DFT results

compound; case; theory; remark; energy of the initial state relative to the neutral site alone and a free H atom [eV]; energy of the final state relative to the neutral site alone and a free H atom [eV]
an O vacancy near the interface of SiO2 on Si(001); 5.9 Å into the amorphous SiO2 from interface 1, total charge 0, reaction: Si-Si + a free H atom → Si• + H-Si, or a bridge of H; DFT (r2SCAN); "one path at one site in one model; not checked against measurements"; -0.07; -0.92